DFT results

orthorhombic Cu$_3$GeTe$_4$ [Pmn2$_1$, orthorhombic]
functional: r2SCAN+rVV10
centroid of the occupied Te 5s PDOS (E$_F$ = 0): -11.54 eV
Te 5p PDOS per atom integrated over occupied states: 4.5
centroid of the occupied Te 5p PDOS (E$_F$ = 0): -3.12 eV

triclinic (C$_6$H$_8$N$_2$)(C$_6$Br$_2$F$_4$) [P-1, triclinic]
functional: r2SCAN+rVV10
mean C Bader volume: 9.1 Å³
mean H Bader volume: 6.6 Å³
mean N Bader volume: 14.9 Å³
mean Br Bader volume: 33.5 Å³
mean F Bader volume: 15.2 Å³

orthorhombic LiTmO$_2$ (lithium thulium oxide) [Pnma, orthorhombic]
functional: HSE06 hybrid DFT
remark: 4f levels left out
calculated minimum direct band gap: 6.48 eV

monoclinic V$_4$W$_2$Ga$_3$C$_3$ (vanadium tungsten gallium carbide) [C2/c, monoclinic]
functional: r2SCAN meta-GGA
mean V Bader volume: 9.3 Å³
mean W Bader volume: 14.6 Å³
mean Ga Bader volume: 16.9 Å³
mean C Bader volume: 10.0 Å³

NbV2Sb [Ama2]
functional: r2SCAN meta-GGA
density of states at the Fermi energy including spin-orbit interaction: 0.40 per eV per atom

orthorhombic TlCu$_2$Br$_3$ (thallium copper bromide) [Cmcm, orthorhombic]
functional: r2SCAN+rVV10
splitting of the top two valence bands: 0.03 eV

hexagonal Sm$_2$Mn$_{12}$P$_7$ (samarium manganese phosphide) [P-6, hexagonal]
functional: r2SCAN meta-GGA
elastic stiffness constant C$_{11}$: 189 GPa
elastic stiffness constant C$_{12}$: 35.8 GPa
elastic stiffness constant C$_{13}$: 45.9 GPa
elastic stiffness constant C$_{33}$: 166 GPa
elastic stiffness constant C$_{44}$: 80.8 GPa

CaNiGa [P4/nmm]
functional: r2SCAN meta-GGA
color coordinate L*: 76
CIELAB a*: 4
CIE 1976 b* coordinate: 2
chroma (C*$_{ab}$): 5